Calculations on Ru$_6$HfGe$_4$ (space group P$\bar{6}$m2) with PBEsol (remark: without LO-TO splitting) yield a top zone-centre optical mode of 320 cm-1.

With PBEsol, we obtain for In$_5$Sn$_3$ (space group P4/mmm) (remark: without LO-TO splitting) a top zone-centre optical mode of 113 cm-1.

With optB86b-vdW, we obtain for Mg3Pd4Sn2 (space group P-3m1) (remark: doubtful: it includes the strain energy of another functional's geometry) a formation energy of -0.62 eV/atom.

Calculations on Na2ZnSnCl6 (space group R3) with PBEsol yield a Voigt–Reuss–Hill shear modulus of 9.81 GPa, an E$_{Hill}$ of 26.70 GPa, an elastic tensor component C$_{11}$ of 46.39 GPa, an elastic tensor component C$_{12}$ of 25.57 GPa and an elastic tensor component C$_{13}$ of 25.27 GPa.